Computed values

DFT (PBEsol) predicts that Mo2GaC MAX phase [P63/mmc] (-1% biaxial strain in the (0001) plane) has a volume of 12.9 Å³ per atom.
mBEEF gives ZnSiN2 [I-42d, #122] (+2% biaxial strain in the (110) plane) a volume of 10.6 Å³ per atom.
PBEsol+U gives PbLa2TiO6 [P21/c] a hole mass (harmonic mean over directions) of 0.932 m_e.
rev-vdW-DF2 predicts that Ca2SrHf2O7 [I4/mmm] has a hole mass (harmonic mean over directions) of 1.348 m_e.
hybrid DFT (HSE06) predicts that SnSi3 [P-3m1] (on the lattice of GeSi3) has a lowest optical phonon at the zone centre (negative if imaginary) of 33.25 cm⁻¹.
TASK predicts that YScN2 [Pmm2, #25] has a calculated smallest direct gap of 0.901 eV.
HISS+SOC gives BiSbV2O8 [P2, #3] (+4.5% biaxial strain in the (100) plane, other dimensions held) a calculated smallest direct gap of 3.952 eV.
DFT (PBEsol) predicts that NbTa2 [I4/mmm, #139] has a bulk modulus of 201 GPa.
DFT (r2SCAN) gives Be3Mg3Se4Te2 [P3m1, #156] a mean electron effective mass of 0.24 electron masses.
DFT (r2SCAN) gives La3Ag5MgCa3 [Imm2, #44] a formation energy of -0.26 eV per atom.
r2SCAN-L gives SbSe5 [P2/m, #10] a volume of 25.6 Å³ per atom.
r2SCAN+D3(BJ) gives AgLiGeO3 [P2_12_12_1, #19] a volume of 12.1 Å³ per atom.
hybrid DFT (HSE06) gives Cd5MgTe6 [C222, #21] a calculated smallest direct gap of 1.784 eV.
DFT (LDA) gives Sn2Rh4VNb [Cmmm, #65] (remark: not the ground state) a net magnetic moment of 0.22 μB per atom.
DFT (PBEsol) gives Ru5TaSi4 [P4/mmm, #123] (+1.5% biaxial strain in the (110) plane) (remark: doubtful) an energy relative to the unstrained cell of 7.258 meV/atom.
SevenNet-0 (machine-learned potential) predicts that YSc3C2S2 [P3m1] has a shear modulus (Hill average) of 71.38 GPa, a Young's modulus (Hill average) of 176.9 GPa, an elastic constant C11 of 193.0 GPa, an elastic constant C12 of 56.84 GPa, an elastic constant C13 of 69.72 GPa and an elastic constant C33 of 250.5 GPa.
DFT (r2SCAN) predicts that Ta2TiC2 [Immm, #71] has a density of states within about 0.2 eV of the Fermi level of 0.441 states/eV per atom.
hybrid DFT (HSE06) predicts that TiTa3Si2 [Fmm2] has an elastic Debye temperature of 459.0 K.
WC gives Hf2GeN [P6_3/mmc, #194] (+2.4% biaxial strain in the (0001) plane, other dimensions held) a density of states within about 0.2 eV of the Fermi level of 0.396 states/eV per atom.
DFT (PBEsol) predicts that ScAgMgTe3 [Cm, #8] (remark: doubtful) has a hole mass (harmonic mean over directions) of 0.928 m_e.
HSE12s gives MnGaGe [P4/nmm] (remark: doubtful; without LO-TO splitting) a highest zone-center phonon frequency of 238 cm⁻¹.
r2SCAN-L gives MoHfGe4 [C2/m, #12] (remark: doubtful: it includes the strain energy of another functional's geometry) a formation energy of -0.13 eV per atom.
hybrid DFT (HSE06) gives In3GaCu2 [P-4m2, #115] a lowest optical phonon at the zone centre (negative if imaginary) of 63.64 cm⁻¹.
PBEsol+DMFT predicts that Nb2AuB2 [Cmmm] has a largest lasting moment of a d shell in the paramagnet of 0.079 μB, a largest instantaneous moment of a d shell of 1.701 μB and a mass enhancement of the quasiparticles of 1.077.